Calculated properties

At the r2SCAN meta-GGA level, Ti₂Cu₃ (101) (space group No. 139) (terminated by a half-occupied layer of Cu, with Cu and Ti beneath) shows an on-site magnetic moment μ of the outermost Ti atoms of 1.06 μB.
At the r2SCAN+U level, Ba₂YFe₃O₈ (103) (space group No. 123) (terminated by a half-occupied layer of O, with O and O beneath) shows an on-site magnetic moment μ of the outermost Fe atoms of 3.60 μB.